Au₅Cu₄Ge(110) surface (space group P4/mmm, no. 123), 6.6 Å slab by DFT (r2SCAN) (remark: doubtful) → density of states within about 0.2 eV of the Fermi energy 0.321 states/eV per atom